First-principles data

At the DFT-PBEsol level, SnGe2 (P-3m1) shows a heat of formation of 0.04 eV per atom. At the r²SCAN+D3(BJ) level, a sheet of Ge2P2Te (-2.4% biaxial strain in its plane) shows an electronic DOS in a window of about ±0.2 eV centered on the Fermi energy of 0.334 states/eV per atom, an E_strained − E_unstrained of 15.70 meV/atom and an avg. in-plane σ2D (tension > 0) of -4.856 N/m. According to PET-OMat-S (machine-learned potential), BaSrHf2Pd4Bi4 (R3m) has a cell volume per atom of 27.2 Å³/atom. At the PW91 level, KNaZn2F6 (Fm-3m) (-3% uniaxial strain parallel to [001]) shows an electron effective mass of 0.46 m₀.